Simulation summary

1. Si3GeO8 [P3]: GGA-PBE (remark: doubtful: the cell and its end members may not have kept one structure) mixing energy relative to SiO2 and GeO2 in the P6322 structure 6.776 meV/atom